First-principles data

Calculations on F-43m CdSe(110) with a P4₂/mnm GeO₂(110) overlayer with r²SCAN+rVV10 yield a work of separation of 0.93 J/m², a shortest distance across of 2.24 Å and an interface dipole of 1.13 eV. Calculations on In0.3125Ga0.6875As0.625P0.375/GaAs0.875P0.125 on GaAs(110) with HSE06+SOC yield an electron barrier from the first layer into the second of 0.075 eV, a hole barrier from the first layer into the second of -0.027 eV, a theoretical first layer's gap of 1.339 eV and a theoretical second layer's gap of 1.387 eV. Calculations on Br in Ni at 500 K with r²SCAN yield a free energy of segregation to grain boundaries of -1.239 eV, a segregation energy at the deepest site of -1.439 eV and a volume added per dissolved atom of 8.072 Å³. With a dielectric-dependent hybrid+SOC, we obtain for SrZrO3/CaHfO3 on CaHfO3(001) a hole barrier from the first layer into the second of -0.117 eV, a theoretical first layer's gap of 5.896 eV and a theoretical second layer's gap of 6.698 eV. With a dielectric-dependent hybrid+SOC, we obtain for the SrHfO₃/BaₓCa₁₋ₓSnO₃ (x = 0.5) heterojunction (substrate: Ba₀.₅Ca₀.₅SnO₃(001)) (remark: this method failed a lab check: barrier for electrons) an electron barrier from the first layer into the second of -2.626 eV. With r²SCAN+rVV10 with HSE06 band edges, we obtain for F-43m LiAlSi(100) on Fm-3m SrO(100) a valence offset (film less substrate) of 3.76 eV and a conduction offset (film less substrate) of -0.55 eV. Calculations on P2₁/c Pd₇Se₂(10-1) with a P4/nmm ZrS(001) overlayer with r²SCAN+rVV10 yield a work of separation of 1.60 J/m², a shortest distance across of 2.25 Å and a contact potential of -1.56 eV. Calculations on the P-4m2 AlInP₂(100) [zincblende (110)]/P-4m2 InGaP₂(112) [zincblende (110)] heterointerface, coincidence cell 3 with HSE06 (remark: not checked against measurements) yield a valence offset (film less substrate) of -0.21 eV and a conduction offset (film less substrate) of 0.17 eV.